Simulation summary

PET-OMat-S (machine-learned potential) run on TaMoSi in Ima2 finished: minimum optical phonon frequency ω_min at the Γ point (imaginary modes negative) = 119.1 cm⁻¹
MACE-MPA-0 (machine-learned potential) run on Nb2Co3Al in P63/mmc finished: minimum optical phonon frequency ω_min at the Γ point (imaginary modes negative) = 72.60 cm⁻¹
PET-MAD-S 1.6 (machine-learned potential) run on Y2Sc2CSb2 in I4/mmm finished: minimum optical phonon frequency ω_min at the Γ point (imaginary modes negative) = 79.34 cm⁻¹
MACE-MPA-0 (machine-learned potential) run on La3FeAu in C2/m finished: minimum optical phonon frequency ω_min at the Γ point (imaginary modes negative) = 17.56 cm⁻¹
PET-OMat-S (machine-learned potential) run on TaNbVW in F-43m finished: minimum optical phonon frequency ω_min at the Γ point (imaginary modes negative) = 150.7 cm⁻¹
GGA-PBEsol run on Nb3W2Mo4 in P-3m1 finished: minimum optical phonon frequency ω_min at the Γ point (imaginary modes negative) = 118.7 cm⁻¹
GGA-PBEsol run on SrIrNiSb2 in P4/nmm finished: minimum optical phonon frequency ω_min at the Γ point (imaginary modes negative) = -38.38 cm⁻¹
GGA-PBEsol run on Zr2Nb2Pd in I4/mmm finished: minimum optical phonon frequency ω_min at the Γ point (imaginary modes negative) = 87.18 cm⁻¹
PET-OMat-S (machine-learned potential) run on SrGa2Si2 in P-3m1 finished: minimum optical phonon frequency ω_min at the Γ point (imaginary modes negative) = 52.22 cm⁻¹
GGA-PBEsol run on RuNi2Ga3 in P4/mmm finished: minimum optical phonon frequency ω_min at the Γ point (imaginary modes negative) = 84.84 cm⁻¹
MACE-MPA-0 (machine-learned potential) run on Mg4Au2In in R-3m finished: minimum optical phonon frequency ω_min at the Γ point (imaginary modes negative) = 47.85 cm⁻¹
MEAM (force field) run on Fe3Co2Ni2 in R3m finished: minimum optical phonon frequency ω_min at the Γ point (imaginary modes negative) = 53.56 cm⁻¹
MACE-MPA-0+D3(BJ) (machine-learned potential) run on Al3As2Sb in P63mc finished: minimum optical phonon frequency ω_min at the Γ point (imaginary modes negative) = 37.27 cm⁻¹
GGA-PBEsol run on MgCrO3 in R-3 finished: minimum optical phonon frequency ω_min at the Γ point (imaginary modes negative) = 208.5 cm⁻¹
PET-OMat-S (machine-learned potential) run on V5RhPt4 in P4/mmm finished: minimum optical phonon frequency ω_min at the Γ point (imaginary modes negative) = 50.96 cm⁻¹
PET-MAD-S 1.6 (machine-learned potential) run on AuSn4Sb3 in Pmn21 finished: minimum optical phonon frequency ω_min at the Γ point (imaginary modes negative) = 23.12 cm⁻¹